At the r2SCAN level, GaCo2Ge2 (space group P-3m1) shows a volume of 13.4 Å³/atom.